Calculated properties

crystal  symmetry  case  method  remark  result
Mn8Co  I4/mmm  -  DFT-HSE06  not the ground state; doubtful  calculated band gap Eg 0.00 eV
Cs2HfBr5I  I4mm  -  mTASK  doubtful  effective mass of electrons 2.04 m_0
CuInGeSe4  C2  -  DFT-HSE06  -  length of lattice vector a 8.272 Å; b-axis lattice constant 10.64 Å; cell length c 5.853 Å; density ρ 5.168 g/cc; average distance from each atom to its closest neighbor 2.414 Å; mean interatomic distance between germanium and its 4 nearest neighbouring atoms 2.369 Å
TaW3Mo4  Immm  -  r2SCAN+SOC  doubtful: it includes the strain energy of another functional's geometry  ΔEf -0.05 eV per atom
Cs4BeP2  R-3m  -  PET-MAD-S 1.6 (machine-learned potential)  without LO-TO splitting  highest phonon wavenumber at q = 0 (without LO–TO splitting) 842 cm^-1
La3Pt7Ag2  C2/m  neutral Pt vacancy defect (7-fold site), 36-atom supercell  DFT-PBEsol  -  average DOS within approximately ±0.4 eV of the Fermi level 0.552 states/eV per atom
ordered Mg0.5Cd0.5Te  C2/m  neutral Te vacancy defect (next to 4 Cd and 2 Mg), pure-element reservoirs, 48-atom supercell  DFT-r2SCAN  -  formation energy E_f 1.30 eV
LaNiO3  R-3c  H substituting for O, 1 in 24  DFT-r2SCAN  doubtful  M_tot per cell 7.504 Bohr magnetons
HfZr3S7Se  P3m1  neutral S vacancy defect (site 1 of 7), 36-atom supercell  r2SCAN+D3(BJ)  doubtful: the moment doesn't fit the electron count, so bands are partly filled on this k-mesh  M_tot per cell 1.855 Bohr magnetons; largest on-site spin moment 0.381 Bohr magnetons
CsGaSe2  C2/c  (001) surface, 11.3 Å film  DFT-HSE06  -  surface energy γ 0.31 J m-2
Mg2CuAs2O8  P-1  -  SevenNet-l3i5 (machine-learned potential)  -  bulk modulus B0 68 GPa
Cs2Ga3  I4/mmm  -  DFT-HSE06  -  calculated smallest valence-to-conduction band gap at the same k-point 0.578 eV
VPd  Pnma  -  DFT-HSE06  -  average DOS within approximately ±0.4 eV of the Fermi level 0.837 states/eV per atom
CSi7  P-4m2  neutral C vacancy defect, C-rich limit, 32-atom supercell  DFT-PBEsol  -  formation energy E_f 0.45 eV
MgRuIn2  Cmcm  -  DFT-PBEsol  -  softest optical mode frequency at q = 0 (negative if unstable) 75.43 cm^-1
NaNiO2  Pmmn  (100) surface, 5.6 Å film  DFT-r2SCAN  -  net spin moment 0.50 μB per atom
Ba2AgZn3In4  C222  Al-on-In substitution (site 2 of 3), 1-in-12 replacement  DFT-r2SCAN  -  average DOS within approximately ±0.4 eV of the Fermi level 0.501 states/eV per atom
YBiO4  C2/c  -  r2SCAN+D3(BJ)  -  direction-averaged hole mass mh (harmonic mean) 3.153 m_0
HfZr2Ti4N7  R3m  -  DFT-r2SCAN  -  average DOS within approximately ±0.4 eV of the Fermi level 0.380 states/eV per atom
Ni3Cu(010) surface  C2/m  t_film = 4.9 Å  DFT-r2SCAN  -  work function φ 4.28 eV
ZrNbW4  F-43m  neutral Nb-on-W antisite defect, 24-atom supercell  DFT-PBEsol  -  average DOS within approximately ±0.4 eV of the Fermi level 0.553 states/eV per atom
TiAl2  I41/amd  Bi substituting for Ti, 1 in 8  DFT-PBEsol  -  substitution energy 3.33 eV
Ca3ZnO  R-3m  N-on-O substitution, 1-in-7 replacement  DFT (LDA)  doubtful: it includes the strain energy of another functional's geometry  substitution energy 3.30 eV
α-PbO2-type SnO2  Pbcn  Cd-on-Sn substitution, 1-in-8 replacement  r2SCAN+D3(BJ)-ATM  -  M_tot per cell 2 Bohr magnetons; largest on-site spin moment 0.291 Bohr magnetons
BaClBr  Pnma  -  DFT-HSE06  -  length of lattice vector a 8.093 Å; b-axis lattice constant 5.026 Å; cell length c 10.25 Å
InGa5N2As4  Pm  Bi substituting for As (site 3 of 4), 1 in 8  BEEF-vdW  doubtful: it includes the strain energy of another functional's geometry  substitution energy 1.33 eV
TaNbW2C3  R3m  Si substituting for C (site 3 of 3), 1 in 12  DFT-r2SCAN  -  length of lattice vector a 3.130 Å; cell length c 30.30 Å; ⟨d⟩ from the doped site to its 6 NNs 2.431 Å; volumetric strain based on volume per atom 3.739 %
TaPtCu4  F-43m  -  r2SCAN+rVV10  -  average DOS within approximately ±0.4 eV of the Fermi level 0.421 states/eV per atom
Sr2ZrMnO6  Fm-3m  -  TASK  not the ground state  net spin moment 0.30 μB per atom
Cu2ZnO3(100) surface  Pmmn  t_film = 3.9 Å  DFT-PBEsol  -  surface energy γ 0.97 J m-2
ZrAgZnSn  Pmmm  neutral Zr vacancy, 32-atom cell  r2SCAN+rVV10  -  average DOS within approximately ±0.4 eV of the Fermi level 0.404 states/eV per atom
ordered Sc0.75In0.25N  Pmmn  -  DFT-HSE06  -  calculated widest band gap in the vicinity of the Fermi level 1.632 eV; calculated energy of the lowest unoccupied state relative to the highest occupied state 1.632 eV